Simulation summary

With DD-r2SCAN, we obtain for the Fe$_{Si}$ defect in sinoite (disilicon dinitride oxide) (total spin moment of 3 μB in the +1 charge state and 4 μB in the 0 charge state) (remark: the spin is unsure) a (1+/0) charge transition level above the VBM of 1.05 eV and a donor ionization energy (1+/0) of 6.99 eV. Calculations on an O atom (neighbours Ga at 1.82 Å (which has 4 O), Zn at 1.94 Å (4 O), In at 2.07 Å (5 O)) in amorphous InGaZnO$_4$ cooled from the melt at 3 K/ps (pristine structure from quench run 6, 1 eV line broadening, absolute energy scale set by the measured peak of ZnO) with r2SCAN with half a core hole (remark: not checked against measurements; a learned potential made the glass) yield a peak absorption cross section at the oxygen K edge (1st peak out of 3) of 0.99 Mb, a cross section at the 2nd of 3 maxima in the O K-edge NEXAFS of 1.10 Mb and an O K-edge XANES peak cross-section (peak 3 of 3) of 0.45 Mb. With r2SCAN, we obtain for near-interfacial V_O defect containing 2 added H atoms, a-HfO$_2$ on a-Al$_2$O$_3$ (at a depth of 0.1 Å in amorphous Al$_2$O$_3$ from interface 1) (remark: one site in one model; shallow levels aren't counted; the passivant doesn't stay bonded at the defect; the defect moves or rebonds away from this site; a nearby site is lower; a lower state of another sort isn't counted; its depth differs with its charge) a stable charge state at the a-HfO$_2$ VBM of 4 e and a charge state of lowest formation energy at the conduction band minimum of amorphous HfO$_2$ of 0.00 e. With HSE06 on r2SCAN+rVV10 geometries, we obtain for an antiparallel bilayer of H-WTe2 on HfS2 in AbC BaB stacking (bottom-up stacking notation, uppercase anions, strained into a commensurate 1×1 cell) (remark: not checked against measurements; rough, as the gap is nearly or fully closed) a calculated band gap of 0.0 eV. Calculations on the band of the antisymmetric deformation of GeH3 bonded to Si (4 modes per cell) at the reacting site after the step Ge2H6(g) → GeH3* + GeH3* (at two top atoms that face each other across a trough (bare Si and bare Si)) on otherwise H-passivated (110) surface of Si (A$_{cell}$ = 1.3 nm²) with rev-vdW-DF2 (remark: not checked against measurements; the product may have lower forms) yield an IR intensity per cell from the dynamic dipole normal to the surface of 2.4 km/mol. With r2SCAN + Landauer transport, we obtain for Zn at the Σ7 (0001) twist grain boundary in hcp Ru (substituting for Ru, 2.26 solute atoms per nm²) (remark: this method missed its lab check on pure metals' clean boundaries; the solute changed the boundary's structure; may not be converged) a solute-induced increase in specific grain boundary resistance of 0.226 fΩ m², an area-normalized resistance of 0.853 fΩ m², a mean reflection coefficient for electrons of 59.0 % and a Landauer conductance per unit area of 0.6916 ×10¹⁵ S/m². With RPBE//rev-vdW-DF2, we obtain for Pt(CH3)3Cp adsorbed on Si-terminated PtSi(011) (axes b < a < c) precovered with 3.8 N(CH3)2 per nm² (lateral cell area: 1.58 nm²) (remark: the same calculation in rev-vdW-DF2 missed its lab check on clean surfaces) a formation energy (against Pt(CH3)3Cp(g)) of 0.37 eV. With HSE06, we obtain for the (Al$_{Hf}$–Ti$_{Hf}$) defect complex in HfZrO$_4$ (HZO) in Pc, #7 (polar orthorhombic phase, Hf and Zr in alternate (001) planes, charge 0, spin 1/2, about C1 symmetry, nucleus: Ti with 7 O at 1.84 to 2.71 Å, part of the defect, 2.71 Å from the atom with the most spin) (remark: transition-metal guests' couplings missed their lab check; a lower, rearranged state exists) a ⁴⁷Ti principal hyperfine coupling constant (smallest in magnitude) of 0.82 MHz, a ⁴⁷Ti principal hyperfine coupling constant (intermediate in magnitude) of 1.04 MHz, a largest-magnitude principal value of the ⁴⁷Ti hyperfine tensor of 1.05 MHz and a core contribution to A$_{iso}$(⁴⁷Ti) of -0.31 MHz.